We ran r²SCAN+rVV10 on a Cl atom (bonded to In of the surface) of the adsorbed product of the step HfCl4 → HfCl3* + Cl* on InAs(110) (clean surface) (areal coverage of 0.64 per square nanometer) (remark: the product may have lower forms) and found that its bond length Cl-In (to the surface) is 2.39 Å and its height above the adsorbate-free surface's top heavy atom is 1.6 Å.